Calculated properties

fluorinated (0001)-oriented alpha-phase Al2O3, fluorine areal density 10.2×10¹⁴ cm⁻², reaction AlI* + F* + SiI4(g) → AlI2* + SiFI3(g) at a top Al atom (originally bonded to 3 F and 3 O), rebuilt surface geometry, in-plane cell area 1.37 nm²; HSE06-D3(BJ)//r²SCAN+rVV10 (remark: not checked against measurements; a state may be metastable; the starting site has a lower form; the surface has many rebuilt forms, and lower ones may exist); ligand-uptake reaction energy: -0.30 eV
bare a-HfO2 slab, reaction Hf(HCOO)* + HCOOH(g) → Hf(HCOO)2* + H* (on O) at a top Hf atom (originally bonded to 5 O), periodic surface cell, 1.19 nm² in area; RPBE//r²SCAN+rVV10 (remark: not checked against measurements; a state may be metastable; one patch of a glass that a learned potential made); ligand-uptake reaction energy: -0.41 eV